{"formula": "Al2Pd", "sg": "Pnma", "case": "Ge_{Al} (10-fold site), 1 in 16", "xc": "HSE", "substitution energy [eV]": 0.9}
{"formula": "Ir3Y2LaMg3 (010)", "sg": "Amm2", "case": "12.5 Å film", "xc": "mBEEF", "density of states within about 0.2 eV of the Fermi level [states/eV per atom]": 0.461}
{"formula": "titanite-type CaGe2O5", "sg": "C2/c", "case": "As_{Ge} (6-fold site), 25% As", "xc": "r²SCAN", "lattice constant a [Å]": 6.569, "lattice constant b [Å]": 8.900, "lattice constant c [Å]": 6.977, "mean distance from the doped site to its 6 nearest neighbours [Å]": 1.963, "change in volume per atom [%]": 2.650}
{"formula": "Au2Cr", "sg": "I4/mmm", "case": "neutral Au_{Cr}, 24-atom cell", "xc": "OFR2", "density of states within about 0.4 eV of the Fermi level [states/eV per atom]": 0.582, "spin polarisation near the Fermi level [%]": 13.42, "net spin moment of the cell [μB]": 3.981, "largest spin moment on one atom [μB]": 3.645}